Simulation summary

MgIr2Sn2 in No. 164 (+1.5% isotropic strain within the (11-20) plane) was studied in DFT-PBEsol (remark: without LO-TO splitting), where its highest-frequency Γ mode without LO–TO splitting equals 303 cm⁻¹. ZnY in No. 221 (with the lattice vectors of MgY) was studied in DFT-PBEsol, where its N(E) within ~0.2 eV of E_F equals 1.142 states/eV per atom and its ⟨v_F⟩ equals 3.270 10⁵ m/s. Within MS-PBEl, TaMo2 in No. 63 (remark: doubtful: it includes the strain energy of another functional's geometry) is found to have an E_form of -0.12 eV per atom. stannite Cu2HgSiTe4 in I-42m was studied in DFT-PBEsol, where its bulk modulus K equals 56 GPa.